{"formula": "interstitially incorporated Al in H-containing amorphous SiBCN (8% H)", "case": "q = +1, midgap Fermi level, mean over the most stable site in each supercell", "xc": "HSE06 on r2SCAN geometries", "remark": "not checked against measurements; the glass is a bond-switching model; the guest binds to a flaw of the glass in some cells; the glass settled further in some cells", "E_sol vs. isolated Al atom [eV]": -5.73}